Computed values

Q: What does SevenNet-l3i5 (machine-learned potential) give for CsCaBi (P4/nmm) (at 3 GPa)?
A: The Voigt–Reuss–Hill shear modulus is 5.29 GPa, the Hill Young's modulus E<sub>H</sub> is 14.90 GPa, the elastic stiffness coefficient c<sub>11</sub> is 31.55 GPa, the elastic stiffness coefficient c<sub>12</sub> is 25.04 GPa, the elastic stiffness coefficient c<sub>13</sub> is 22.84 GPa and the elastic stiffness coefficient c<sub>33</sub> is 37.27 GPa.

Task: estimate the DFT-r2SCAN result for monoclinic Ba<sub>2</sub>PbWO<sub>6</sub> (C2/m).
Answer: Voigt–Reuss–Hill shear modulus 29.83 GPa, Hill Young's modulus E<sub>H</sub> 82.16 GPa, Poisson's ratio (Hill) 0.377, isotropic aggregate V<sub>P</sub> 4.397 km s⁻¹ and polycrystalline shear wave velocity 1.954 km s⁻¹

Q: What does DFT-PBEsol give for monoclinic Cd<sub>2</sub>MgS<sub>3</sub> (Cc)?
A: The Voigt–Reuss–Hill shear modulus is 17.63 GPa, the Hill Young's modulus E<sub>H</sub> is 48.19 GPa, the Poisson's ratio (Hill) is 0.367, the isotropic aggregate V<sub>P</sub> is 4.589 km s⁻¹ and the polycrystalline shear wave velocity is 2.104 km s⁻¹.

Task: estimate the MACE-MPA-0 (machine-learned potential) result for rhombohedral KMg<sub>4</sub>As<sub>3</sub> (R-3m).
Answer: Voigt–Reuss–Hill shear modulus 17.04 GPa, Hill Young's modulus E<sub>H</sub> 43.56 GPa, elastic stiffness coefficient c<sub>11</sub> 74.27 GPa, elastic stiffness coefficient c<sub>12</sub> 37.41 GPa, elastic stiffness coefficient c<sub>13</sub> 15.00 GPa and elastic stiffness coefficient c<sub>33</sub> 38.23 GPa

Task: estimate the PET-OMat-S (machine-learned potential) result for monoclinic Y<sub>2</sub>Cr<sub>2</sub>CSi<sub>2</sub> (C2/m).
Answer: Voigt–Reuss–Hill shear modulus 71.95 GPa, Hill Young's modulus E<sub>H</sub> 180.9 GPa, Poisson's ratio (Hill) 0.257, isotropic aggregate V<sub>P</sub> 6.511 km s⁻¹, polycrystalline shear wave velocity 3.724 km s⁻¹ and θ<sub>D</sub>^el 488.8 K

Q: What does PET-MAD-S 1.6 (machine-learned potential) give for orthorhombic BaSrAu<sub>2</sub>Sn (Imm2) (ordering with Imm2 symmetry, 47% of pairs unlike)?
A: The Voigt–Reuss–Hill shear modulus is 17.79 GPa, the Hill Young's modulus E<sub>H</sub> is 47.30 GPa, the ω<sub>max</sub>(Γ) of the simulation cell is 127.2 cm⁻¹, the relative energy taking the Imm2 atomic ordering with 100% unlike-species pairs as zero is -4.941 meV/atom, the Poisson's ratio (Hill) is 0.329 and the isotropic aggregate V<sub>P</sub> is 2.870 km s⁻¹.

Task: estimate the GFN1-xTB (tight binding) result for Pb3HgTe4 (P4/mmm).
Answer: Voigt–Reuss–Hill shear modulus 43.80 GPa, Hill Young's modulus E<sub>H</sub> 112.7 GPa, elastic stiffness coefficient c<sub>11</sub> 149.6 GPa, elastic stiffness coefficient c<sub>12</sub> 118.8 GPa, elastic stiffness coefficient c<sub>13</sub> -1.29 GPa and elastic stiffness coefficient c<sub>33</sub> 257.9 GPa

Q: What does SevenNet-0 (machine-learned potential) give for tetragonal Rh<sub>3</sub>Mg<sub>2</sub>In (P4/mmm) (with the lattice vectors of Rh<sub>3</sub>Zn<sub>2</sub>In)?
A: The Voigt–Reuss–Hill shear modulus is 50.54 GPa, the Hill Young's modulus E<sub>H</sub> is 139.5 GPa, the elastic stiffness coefficient c<sub>11</sub> is 230.9 GPa, the elastic stiffness coefficient c<sub>12</sub> is 174.6 GPa, the elastic stiffness coefficient c<sub>13</sub> is 177.1 GPa and the elastic stiffness coefficient c<sub>33</sub> is 226.7 GPa.

Q: What does PET-OMat-S (machine-learned potential) give for Ba8InN4 (R-3m)?
A: The Voigt–Reuss–Hill shear modulus is 6.35 GPa, the Hill Young's modulus E<sub>H</sub> is 16.79 GPa, the elastic stiffness coefficient c<sub>11</sub> is 38.81 GPa, the elastic stiffness coefficient c<sub>12</sub> is 18.90 GPa, the elastic stiffness coefficient c<sub>13</sub> is 7.47 GPa and the elastic stiffness coefficient c<sub>33</sub> is 15.83 GPa.

Task: estimate the MACE-MPA-0 (machine-learned potential) result for monoclinic Rb<sub>2</sub>NbBr<sub>6</sub> (C2/m).
Answer: Voigt–Reuss–Hill shear modulus 3.01 GPa, Hill Young's modulus E<sub>H</sub> 7.97 GPa, Poisson's ratio (Hill) 0.325, isotropic aggregate V<sub>P</sub> 1.733 km s⁻¹, polycrystalline shear wave velocity 0.882 km s⁻¹ and θ<sub>D</sub>^el 89.56 K

Task: estimate the MACE-MPA-0 (machine-learned potential) result for tetragonal V<sub>2</sub>Rh<sub>2</sub>In (I4/mmm).
Answer: Voigt–Reuss–Hill shear modulus 53.42 GPa, Hill Young's modulus E<sub>H</sub> 143.5 GPa, elastic stiffness coefficient c<sub>11</sub> 189.5 GPa, elastic stiffness coefficient c<sub>12</sub> 128.8 GPa, elastic stiffness coefficient c<sub>13</sub> 128.8 GPa and elastic stiffness coefficient c<sub>33</sub> 227.9 GPa

Q: What does SevenNet-0 (machine-learned potential) give for cubic Zn<sub>4</sub>N (Pm-3m)?
A: The Voigt–Reuss–Hill shear modulus is 9.92 GPa, the Hill Young's modulus E<sub>H</sub> is 28.26 GPa, the elastic stiffness coefficient c<sub>11</sub> is 87.82 GPa, the elastic stiffness coefficient c<sub>12</sub> is 50.20 GPa, the elastic stiffness coefficient c<sub>44</sub> is 6.27 GPa and the Poisson's ratio (Hill) is 0.425.

Q: What does EAM (force field) give for tetragonal Fe<sub>3</sub>CoPtNi (P4mm) (remark: doubtful: it relaxed to a cell whose proportions differ from the given one's by over 8%)?
A: The Voigt–Reuss–Hill shear modulus is 68.57 GPa, the Hill Young's modulus E<sub>H</sub> is 184.0 GPa, the elastic stiffness coefficient c<sub>11</sub> is 237.0 GPa, the elastic stiffness coefficient c<sub>12</sub> is 183.1 GPa, the elastic stiffness coefficient c<sub>13</sub> is 171.8 GPa and the elastic stiffness coefficient c<sub>33</sub> is 222.3 GPa.

Task: estimate the PET-OMat-S (machine-learned potential) result for trigonal SiNi<sub>3</sub>Ge<sub>2</sub> (P3m1).
Answer: Voigt–Reuss–Hill shear modulus 17.93 GPa, Hill Young's modulus E<sub>H</sub> 51.10 GPa, elastic stiffness coefficient c<sub>11</sub> 165.0 GPa, elastic stiffness coefficient c<sub>12</sub> 144.6 GPa, elastic stiffness coefficient c<sub>13</sub> 64.74 GPa and elastic stiffness coefficient c<sub>33</sub> 159.4 GPa

Task: estimate the PET-OMAD-S (machine-learned potential) result for tetragonal Nb<sub>2</sub>Al (I4/mmm) (with the lattice vectors of Nb<sub>2</sub>In).
Answer: Voigt–Reuss–Hill shear modulus 39.93 GPa, Hill Young's modulus E<sub>H</sub> 105.2 GPa, elastic stiffness coefficient c<sub>11</sub> 139.2 GPa, elastic stiffness coefficient c<sub>12</sub> 103.8 GPa, elastic stiffness coefficient c<sub>13</sub> 61.55 GPa and elastic stiffness coefficient c<sub>33</sub> 138.5 GPa

Task: estimate the MACE-MPA-0 (machine-learned potential) result for rhombohedral YNi<sub>4</sub>GaAl<sub>2</sub> (R-3m).
Answer: Voigt–Reuss–Hill shear modulus 43.62 GPa, Hill Young's modulus E<sub>H</sub> 115.3 GPa, elastic stiffness coefficient c<sub>11</sub> 198.0 GPa, elastic stiffness coefficient c<sub>12</sub> 94.43 GPa, elastic stiffness coefficient c<sub>13</sub> 72.48 GPa and elastic stiffness coefficient c<sub>33</sub> 129.4 GPa